DFT results

Rb₂MnPbS₄ (I-42m) by DFT (PBEsol) (remark: not the ground state; doubtful: it relaxed to a cell whose proportions differ from the given one's by over 8%) → formation enthalpy -0.72 eV/atom
Cs₃Rb₅S₄ (Pm) by HLE16 → effective mass of electrons 0.45 mₑ
Rb₅NaSOTe (P4mm) by r2SCAN meta-GGA → effective mass of electrons 0.43 mₑ
Rb₂AgInCl₆ double perovskite by DFT (PBEsol) (remark: without LO-TO splitting) → maximum zone-center phonon frequency (no LO-TO splitting) 286 1/cm
WHfNbO6 (P312) by rMS-RPBEl → N(E) within ~0.2 eV of E_F 0.809 states/eV per atom
Mg4ZnCd3Hg4 (P-43m) by r2SCAN+SOC → formation enthalpy -0.04 eV/atom
Hf2ZrS6 (Cm) by HSE06 hybrid DFT → theoretical band gap 1.80 eV
Rb₂PdAsP (P2₁/m), -2.4% equibiaxial strain in (001) by r2SCAN meta-GGA (remark: without LO-TO splitting) → maximum zone-center phonon frequency (no LO-TO splitting) 408 1/cm
Nb3Mo4 (R3m) by r2SCAN meta-GGA → electrical resistivity at 300 K 6.2 uOhm cm
BeZn2CdTe4 (P-42m) by PET-OMAD-S+D3(BJ) (machine-learned potential) → single-crystal elastic constant C44 31.80 GPa, ν_H 0.317, longitudinal sound velocity v_l (polycrystalline) 3.842 km/s, transverse sound velocity v_t of the polycrystalline aggregate 1.988 km/s, θ_D^el 221.3 K
TiMoN (P4/nmm), fixed HfMoN cell by r2SCAN meta-GGA (remark: without LO-TO splitting) → maximum zone-center phonon frequency (no LO-TO splitting) 527 1/cm
AgAsN2 (I-42d) by HSE06 hybrid DFT → incompressibility 147 GPa